a free-standing (111) film of 5 cation layers cut from non-polar orthorhombic (Pbcn) HfO2 (indexed on a 4.9 × 5.7 × 5.2 Å cell, with 2 × (O replaced by 2 F) on each face per 48 Å² cell) was studied in r2SCAN+rVV10 (remark: not checked against measurements; the bare film is only metastable), where its energy change from the bare film (per O replaced by 2 F, taking up HF and giving off H2O, negative if favorable) equals -2.657 eV and its change in ionisation energy from the bare film (from the bulk band edge, mean of both faces) equals 1.32 eV.
The reaction Nb-O + CH3OH → Nb-OCH3 + H-O of one molecule with one Nb-O bond in non-crystalline Nb2O5 (a single typical 2.15 Å bond between the attacked Nb (bound to 6 O) and the leaving O (bound to 3 Nb, angles to the bond 118° and 131°)) was studied in r2SCAN+rVV10 (remark: this method missed its lab check on reaction energies; a learned potential made the glass; other bonds change too; the search is unsure in glasses with a metal; the attacked bond doesn't fully break), where its reaction energy (from the free gas and the empty glass, negative if favourable) equals 0.71 eV.
Within r2SCAN, a Ga atom (with a share of the trapped electrons; neighbours O at 1.84, 1.88 and 1.88 Å; nearest metal In at 2.51 Å; 3.6 Å from the defect) at interstitial H (charge -1; as a hydroxyl; nearest metals Zn at 2.3 Å, Zn at 2.4 Å, In at 2.6 Å, Ga at 2.6 Å and Ga at 2.7 Å) in amorphous mixed oxide of indium, gallium and zinc in the atomic proportions 2:3:1 (remark: not checked against measurements; a learned potential made the glass; metals trap two of the electrons, and in HSE06 such forms are almost never as stable as charge +1; includes a lasting rearrangement of the glass; without the cell's charged background, about 0.2 eV higher per unit of positive charge; with the core hole its sign may differ) is found to have an initial-state Ga 1s binding-energy shift (relative to its element's mean in the defect-free film) of -0.28 eV and an initial-state Ga 1s binding-energy shift (relative to the same atom without the defect) of 0.16 eV.
The reaction Sn-O + H2 → Sn-H + H-O of one molecule with one Sn-O bond in non-crystalline ZnSnO3 (TS, typical Sn–O bond of 2 Å, attacked Sn: 5 O, leaving O: 2 Sn, 1 Zn at 126°, 132° to the bond) was studied in r2SCAN+rVV10 (remark: a learned potential made the glass; reducing the cations instead may be far more favourable; the attacked bond doesn't fully break), where its Bader charge of the attacked Sn equals 2.47 e, its Bader charge of the leaving O equals -1.25 e, its Bader charge of the molecule's attacking H equals -0.39 e and its Bader charge of the transferred H equals 0.46 e.
the reaction TiCpCl3* → Ti(cyclo[CCHCHCHCH])Cl3* + H* on Al-terminated γ-TiAl(110) precovered with 6.6 H per nm² (1.37 nm² surface supercell) was studied in rev-vdW-DF2 (remark: the layer has a lower arrangement that the search missed; counts from the reactant's rearranged layer; the top may be too high, as its layer is in a higher form than the reactant's), where its C-H distance in the transition state (breaking bond) equals 1.60 Å, its magnitude of the transition state's imaginary frequency (rigid slab) equals 1048 cm-1, its net Bader charge on the adsorbate in the transition state equals -2.44 e and its zero-point correction to the forward barrier equals -0.20 eV.
perovskite BaTiO3 with 1 Mg for Ti and 1 W for Ti in 8 formula units (lowest arrangement found, stress-free, space group Cm, pseudocubic axes a ≤ b ≤ c) was studied in LDA (remark: not checked against measurements), where its lattice constant a equals 3.959 Å, its lattice constant b equals 3.959 Å, its lattice constant c equals 3.972 Å, its volume per formula unit equals 62.27 Å³ and its mean bond angle at the anions that join octahedra equals 175.9 degrees.
Within r2SCAN, the complex formed by Ca incorporated on the Ga sublattice and Ti incorporated on the Ga sublattice in beta-Ga2O3 (charge state 0, at the Ga site coordinated by 6 O at 1.94–2.07 Å) (remark: such values missed their lab check, which had only other elements) is found to have an initial-state Ga 2p binding-energy shift from the perfect crystal (one atom 4.1 Å from the defect's centre, the lower in value of 2 sorts there) of -0.13 eV, an initial-state Ga 2p binding-energy shift from the perfect crystal (one atom 4.1 Å from the defect's centre, the higher in value of 2 sorts there) of 0.07 eV, an initial-state Ga 2p binding-energy shift from the perfect crystal (one atom 4.6 Å from the defect's centre, the lower in value of 2 sorts there) of -0.25 eV and an initial-state Ga 2p binding-energy shift from the perfect crystal (one atom 4.6 Å from the defect's centre, the higher in value of 2 sorts there) of 0.11 eV.
Within RPBE on r2SCAN+rVV10 geometries, a short-circuited TiN(111)/HfO2(001)/TiN(111) capacitor with a polar Pca2_1 film and Ti-terminated electrodes (8 cation planes thick, rock-salt TiN strained to fit the film, abrupt single-domain model, polarization counted from cubic fluorite, with 1/2 F added for each outermost cation at its top interface, polarized toward the top interface) (remark: the same calculation in HSE06 missed its lab check) is found to have an electron barrier (interface that the polarization points away from) of 0.99 eV, an electron barrier (interface that the polarization points toward) of 0.74 eV, a hole barrier (interface that the polarization points away from) of 3.56 eV and a hole barrier (interface that the polarization points toward) of 3.81 eV.